crystal & symmetry & system & theory & remark & result \\
\hline
polar orthorhombic hafnium(IV) oxide & Pca2$_{1}$ & (C$_\text{O}$–Ti$_\text{Hf}$) defect complex, most stable geometry for each charge state & DFT-HSE06 & not checked against measurements & relaxation volume at charge +2, Fermi level at the top of the valence band 0.0 Å3; relaxation volume at charge +2, Fermi level at the bottom of the conduction band 2.8 Å3; dΔE_f/dε for (001) in-plane biaxial strain (positive in tension), q = +2, ε$_{F}$ = 0 at the VBM 4 meV/%; formation energy change per unit tensile strain under [100] uniaxial stress, q = +2, E$_{F}$ at the valence band maximum 11 meV/% \\
the gas-phase dissociation Si(vinyl)F2 → Si(vinyl)F + F & - & - & PBE0-D3(BJ)//ωB97X-D3(BJ) & not checked against measurements & dissociation energy at 0 K 5.05 eV \\
non-crystalline Al$_{3}$O$_{3}$N & - & reaction Al-O + H2O → Al-OH + H-O of one molecule with one Al-O bond, mean from a sample of 3 typical bonds & PBE0-D3(BJ) on r2SCAN+rVV10 geometries & the same calculation in r2SCAN+rVV10 missed its lab check on reaction energies; a learned potential made the glass; the search is unsure in glasses with a metal; many such bonds gave no path; at some sites the attacked bond doesn't fully break; at some sites it includes a lasting rearrangement of the glass & reaction energy ΔE referenced to the isolated molecule and the bare glass, negative if favorable 0.77 eV \\
a single Sb adatom on monolayer MoS2 & - & unreacted with the surface & rev-vdW-DF2 & the same calculation in r2SCAN+rVV10 missed its lab check & single-atom adsorption strength relative to the gas-phase atom (higher = more strongly bound) 0.50 eV \\
OH-terminated α-quartz SiO$_{2}$(0001) with 9.7 OH nm⁻² as geminal silanols & - & C atom (in C12H33HfN4; bonded to 3 H and C; C-C 1.51 Å) of reacted Hf(NEtMe)4 (turned into C12H33HfN4 (with H from the slab, on O)), surface coverage 0.70 nm⁻² & HSE06 ΔSCF on r2SCAN+rVV10 geometries & not checked against measurements; other products may be lower & carbon 1s core-electron binding energy shift (ΔCEBE) from the C site with 3 H and one C as bonded neighbours in an isolated TEMAH molecule 0.58 eV \\
an isolated pair of neutral Ar and W atoms & - & lowest electronic state found, head-on collision, by centre-of-mass energy & scalar-relativistic PBE0 & not checked against measurements; lacks spin-orbit coupling, which matters here & internuclear separation at closest approach for E = 1 eV 2.338 Å; internuclear separation at closest approach for E = 3 eV 1.984 Å; internuclear separation at closest approach for E = 10 eV 1.658 Å; internuclear separation at closest approach for E = 30 eV 1.383 Å; internuclear separation at closest approach for E = 100 eV 1.083 Å \\
second transition state in the aqueous cleavage of the Si-C bond of Si(OSiH3)2(OH)-CH3 (a cluster model of a low-k organosilicate) by F⁻ & - & 3 further explicit waters, etchant at 1 mol/L, associative path; at this point: Si-C breaks and H transfer & ωB97M-V/SMD//B3LYP-D4 & - & Wiberg bond order (WBO) of the silicon–carbon bond to the leaving group 0.21; IAO atomic charge at the Si centre 1.92 e; IAO partial charge of the leaving carbon atom -1.00 e \\
RbAgF3 & I4/mcm & r2SCAN structure & PBEsol + Boltzmann transport with a constant mean free path & not checked against measurements & orbital contribution to the transverse MR ratio (3-axis avg., B·λ = 100 T·nm) 1.3 %; orbital contribution to the transverse MR ratio (3-axis avg., B·λ = 1000 T·nm) 39 %; longitudinal orbital magnetoresistance Δρ/ρ at Bℓ = 100 T nm, averaged over three axes 0.68 %; longitudinal orbital magnetoresistance Δρ/ρ at Bℓ = 1000 T nm, averaged over three axes 14 % \\
P21/c monoclinic Hf$_{0.5}$Zr$_{0.5}$O$_{2}$ with 6.25% Al and 6.25% Gd cation-site substitution and 3.12% compensating O-site vacancies & - & zero pressure, one Hf$_{14}$Zr$_{14}$Al$_{2}$Gd$_{2}$O$_{62}$ SQS & r2SCAN+rVV10 & a more distorted form of the stress-free monoclinic phase is lower & average Born effective charge of Al 3.29 e; average Born effective charge of Hf 5.12 e; average Born effective charge of Zr 5.17 e; average Born effective charge of Gd 3.97 e; average Born effective charge of O -2.56 e \\
scandium trialuminide & Pm$\bar{3}$m & suspended (111)-oriented film, 1.42 nm in thickness,, 6-atomic-layer film with current flowing along [1$\bar{2}$1] at 300 K & RPBE on rescaled r2SCAN geometries & not checked against measurements & ballistic conductance per unit width 6.70 G₀/nm; area-normalized ballistic conductance 0.362 ×10¹⁵ S/m²; ballistic G/A as a fraction of the bulk value 0.651; fraction of bulk conductivity at the same constant scattering time 0.387 \\
Zn substituting for one Si atom at a depth of 2.5 Å in Si-terminated tetragonal MoSi$_{2}$(112) & - & - & rev-vdW-DF2 & this method missed its lab check on pure metals & energy to replace one silicon atom with zinc using the elemental solids as reservoirs 1.09 eV; E$_{segr}$ from a like site at 4.4 Å depth to this site (negative if exothermic) -0.09 eV \\
ruthenium monoaluminide & Pm$\bar{3}$m & S randomly substituted for Al, 2.8 defects per 100 lattice sites, i.e. 6% of the Al sublattice, static lattice, directionally averaged & r2SCAN + Kubo-Greenwood on PBEsol geometries & not checked against measurements & electrical resistivity in the T → 0 limit 9.4 micro-ohm cm; ratio of residual resistivity ρ$_{0}$ to defect content 3.3 μΩ cm per % of sites \\
gas-phase dissociation Zn(allyl)Me → ZnMe + allyl & - & - & CCSD(T)//ωB97X-D3(BJ) & not checked against measurements & dissociation energy at 0 K 2.61 eV \\
gaseous CH2I & - & name: iodomethyl radical & binary-encounter-Bethe (BEB) theory on Hartree-Fock orbitals with an ωB97M-V threshold & not checked against measurements & electron-impact ionisation rate coefficient for Maxwellian electrons at kT = 2 eV 4.6e-16 m³/s; electron-impact ionisation rate coefficient for Maxwellian electrons at kT = 3 eV 3e-15 m³/s; electron-impact ionisation rate coefficient for Maxwellian electrons at kT = 5 eV 1.6e-14 m³/s; electron-impact ionisation rate coefficient for Maxwellian electrons at kT = 10 eV 6.9e-14 m³/s \\
N-covered Al(111) at a coverage of 4.8 N atoms/nm², starting from the clean surface & - & surface unit cell of 0.83 nm² & r2SCAN+rVV10 & a rebuilt layer, which a real surface needn't reach & number of severed backbonds in the slab cell 1 \\
B$_{2}$Ir$_{5}$Mg$_{2}$Ti & P4/mbm & structure optimized with r2SCAN & r2SCAN + SOC + Boltzmann transport with a constant relaxation time & the same calculation in r2SCAN missed its lab check on Hall coefficients for a constant mean free path; the mean Hall coefficient's sign depends on the scattering that is assumed; so anisotropic that a polycrystal's value can lie far from the mean & ordinary Hall coefficient R$_{0}$ at 295 K in a weak field parallel to a (negative for electron-like carriers) 4.26 ×10⁻¹⁰ m³/C; ordinary Hall resistivity per unit field ρ$_{H}$/B at 295 K for weak B along c (negative for electron-like conduction) -17.6 ×10⁻¹⁰ m³/C; 295 K ordinary Hall coeff. (low field, avg. over directions, − for electrons, + for holes) -3.02 ×10⁻¹⁰ m³/C \\
gas-phase dissociation GaMe2(PH3)⁻ → GaMe(PH3) + CH3⁻ & - & - & ωB97M-V//ωB97X-D3(BJ) & not checked against measurements & ΔE of dissociation at 0 K 2.29 eV \\
the reaction MoH2Cp2(g) + 10 H2O(g) → Mo(s) + 10 CO(g) + 16 H2(g) & - & - & rev-vdW-DF2 & this method missed its lab check, putting depositions too far uphill & reaction energy without zero-point or thermal corrections 15.73 eV; Δ$_{r}$G at 200 °C, p$_{i}$ = 1 bar for every gas 2.98 eV; Δ$_{r}$G at 300 °C, p$_{i}$ = 1 bar for every gas 1.00 eV; Δ$_{r}$G at 400 °C, p$_{i}$ = 1 bar for every gas -1.01 eV \\
Ga2O3 & C2/m & β-gallia-type structure, axes b < c < a, β = 104°, in shear on (001) along [010], other stresses relaxed & DFT-PBEsol & - & true shear stress at a shear strain of 12.2% 3.25 GPa; true shear stress at a shear strain of 14% 1.82 GPa \\
interstitial C defect in the near-interface region of a SiO$_{2}$/4H-SiC(11$\bar{2}$0) stack & - & 0.9 Å into the amorphous SiO2 from interface 1, bonded to 1 C + 1 O at charge +2, bonded to 1 O at charge -2 & DFT-r2SCAN & one site in one model; one charge is only metastable; includes a wider rearrangement of the stack; the defect moves or rebonds away from this site; the same calculation in HSE06 missed its lab check & trap energy E$_{T}$ − E$_{V}$ for the +1/0 transition, with E$_{V}$ of 4H-SiC -0.34 eV \\
bixbyite In2O3 & Ia-3 & Zn on In's site, charge 0, spin 1/2, on the In site with 6 O at a mean 2.19 Å, about C2 symmetry, nucleus: O with 1 Zn at 2.10 Å and 3 In at 2.22 to 2.42 Å, with the most spin, mean of 2 alike & r2SCAN on HSE06 geometries & a lower, rearranged state exists & oxygen-17 quadrupole coupling constant (QCC) -6.70 MHz; net unpaired spin inside the atomic Voronoi polyhedron 0.387 electrons \\
bare Ru(0001) surface & - & O atom (in C5H7CuO2; bonded to C and Cu) of the adsorbed product of the step Cu(acac)2 → Cu(acac)* + acac*, surface coverage 0.99 nm⁻² & r2SCAN ΔSCF on r2SCAN+rVV10 geometries & its lab check passed, but had no case like this; the product may have lower forms & O 1s core-level binding energy relative to E$_{F}$ (calibrated against one experimental peak) 531.19 eV \\
gaseous InBr3(C2H4) & - & name: tribromo(ethylene)indium & r2SCAN-D4//ωB97X-D3(BJ) & not checked against measurements & first vertical ionization energy 9.64 eV; adiabatic IP 9.37 eV; vertical electron affinity (VEA) 0.77 eV; adiabatic electron affinity (EA_a) 2.21 eV; anion VDE 3.28 eV \\
interstitial H atom in the vicinity of the a-HfO$_{2}$/a-InGaZn$_{4}$O$_{7}$ interface & - & on the a-InGaZn$_{4}$O$_{7}$ side, 1.6 Å from interface 2, bonds: 1 O at charge +1, 1 Hf and 2 Zn at charge -1, Fermi level at the valence band maximum of a-InGaZn$_{4}$O$_{7}$, chemical potential from H$_{2}$ molecules & DFT-r2SCAN & one site in one model; not checked against measurements & defect formation energy in charge state +1 -2.33 eV \\
reaction Ta((CH3)3CN)(N(CH3)2)3(NH)* → Ta((CH3)3CN)(N(CH3)2)3* + NH* on N-terminated ε-TaN(10-11) & - & - & rev-vdW-DF2 & this method puts whole depositions too far uphill & energy change of the surface reaction, each species adsorbed on its own -0.57 eV \\
gas-phase reaction GaHBr2 → GaBr2 + H & - & - & a collision-limit estimate on CCSD(T)//PBE0-D3(BJ) & not checked against measurements & maximum possible log10 k∞ at 200 °C, k∞ in s⁻¹ -18.8; maximum possible log10 k∞ at 300 °C, k∞ in s⁻¹ -12.6; maximum possible log10 k∞ at 400 °C, k∞ in s⁻¹ -8.3 \\
tetragonal barium metatitanate & - & Mg$_\text{Ti}$ & DFT-r2SCAN & the perfect host is probably unstable at 0 K & number of unpaired electrons in the 0 charge state 0.0; number of unpaired electrons in the -1 charge state 1; number of unpaired electrons in the -2 charge state 0.0 \\
GaAs & F-43m & Frank partial of vacancy type, Burgers vector 1/3⟨111⟩, line along ⟨110⟩, fault plane (111), lowest core structure found, dipole array with cores 18 Å apart & dielectric-dependent r2SCAN hybrid on r2SCAN geometries & not checked against measurements; a split core, whose energy depends on the cell & total energy per unit length of dislocation line, E$_{core}$ + E$_{el}$ + E$_{SF}$, As/Ga core average 0.912 eV/Å \\
Y–Si co-doped polar o-phase HfO$_{2}$ (Pca2_1) with Y on 12.5% and Si on 6.25% of cation sites, compensated by vacancies on 3.12% of O sites & - & zero pressure, one Hf$_{26}$Y$_{4}$Si$_{2}$O$_{62}$ SQS & DFT-r2SCAN & not checked against measurements; the polar phase is strongly distorted & average ion-clamped dielectric constant ε$_{∞}$ 4.41 \\
rhodium monosilicide & Pnma & rhodium-on-silicon-site plus silicon monovacancy pair & r2SCAN + transition-state theory with r2SCAN vibrations & this method missed its lab check on diffusion in compounds; a lower path may exist & log10(D$_{defect}$,b / cm² s⁻¹) at 300 °C -10.4 \\
elementary step HCO* → CH* + O* at the Ni/Si-terminated (111) surface of NiSi & - & - & harmonic transition-state theory on rev-vdW-DF2 & this method missed its lab check on barriers & log10 k$_{f}$(200 °C) in s⁻¹ 7.5; log10 k$_{f}$(300 °C) in s⁻¹ 8.5; log10 k$_{f}$(400 °C) in s⁻¹ 9.2; common logarithm of the rate constant of the back reaction in s⁻¹ per site, at 300 °C and unit coverages -0.5 \\
Al$_{7}$GaN$_{8}$ & Cm & B$_\text{N}$, ordered alloy, site 4b, coordination 3 Al + 1 Ga, mean host bond length 1.90 Å & DFT-r2SCAN & the spin is unsure & number of unpaired electrons in the +4 charge state 0.0; number of unpaired electrons in the +2 charge state 0.0; number of unpaired electrons in the +1 charge state 3; number of unpaired electrons in the 0 charge state 2; number of unpaired electrons in the -1 charge state 1; number of unpaired electrons in the -2 charge state 0.0 \\